4H-SiC(000-1):H (one H per top C atom) following adsorption of 6.1 HCl per square nanometre (0.98 nm² supercell) was studied in r2SCAN+rVV10 (remark: a rebuilt layer, which a real surface needn't reach; from a provisional projection; on the hexagonally stacked one of this polytype's two terraces), where its mean Cl-Si ICOHP (added Cl bonded to 1 Si) equals -7.38 eV and its mean Cl-Si bond order ICOBI (added Cl bonded to 1 Si) equals 0.87.
Within r2SCAN+rVV10, Cl/Si(111), coverage 11.7 Cl nm⁻², adsorbed on the clean 2×2 adatom/rest-atom reconstruction (1.53 nm² supercell) (remark: a rebuilt layer, which a real surface needn't reach; from a provisional projection) is found to have a mean Cl-Si ICOHP (added Cl bonded to 1 Si) of -7.18 eV and a mean Cl-Si bond order ICOBI (added Cl bonded to 1 Si) of 0.89.